First-principles data

| compound | space group | case | theory | remark | result |
|---|---|---|---|---|---|
| Ga₂NV₃ | #213 | - | DFT (LDA) | doubtful: it includes the strain energy of another functional's geometry | formation enthalpy -0.80 eV per atom |
| AsMgPd₂ | #62 | neutral Mg-site vacancy, 32-atom cell | DFT-r2SCAN | - | DOS within ~0.4 eV of EF 0.355 states/eV per atom |
| PtSb₂Zr₆ | #157 | Bi atom occupying a Sb lattice site, 1 in 12 | DFT-HSE06 | - | DOS within ~0.4 eV of EF 0.492 states/eV per atom |
| As₂HfNi | #62 | - | SevenNet-0 (machine-learned potential) | - | compression modulus 118 GPa |
| Al₂GaZr | #123 | - | TM | - | DOS within ~0.4 eV of EF 0.446 states/eV per atom |
| CoI3 | C2/m | neutral Co vacancy, 32-atom cell | PBEsol+DMFT | - | maximum long-time d-shell magnetic moment in the paramagnetic phase 0.181 Bohr magnetons; largest equal-time local magnetic moment of any d shell 1.339 Bohr magnetons |
| Mo₄Ni₃ | #191 | Cu atom occupying a Ni lattice site, 16.7% Cu | DFT-r2SCAN | - | DOS within ~0.4 eV of EF 1.058 states/eV per atom |
| As₄GeSiZn₂ | #121 | Ga atom occupying a Si lattice site, 1 in 4 | DFT-r2SCAN | - | substitutional energy -0.27 eV |
| Mo₃Se₄Te₄W | #8 | nanosheet, 3 layers | r2SCAN+D3(BJ) | doubtful | electron affinity χ 5.46 eV |
| Al₂N₃Sc | #8 | neutral N-site vacancy (site 1 of 6), 36-atom cell | DFT-r2SCAN | - | total spin magnetic moment of the cell 1 Bohr magnetons; maximum local spin moment 0.152 Bohr magnetons |
| ZrCuGe2 | P4/nmm | As substituting for Ge (4-fold site), 1 in 16 | DFT-HSE06 | - | substitutional energy -0.83 eV |
| HfPdZn₄ | #123 | neutral Zn-site vacancy (13-fold site), 24-atom cell | DFT-HSE06 | - | DOS within ~0.4 eV of EF 0.421 states/eV per atom |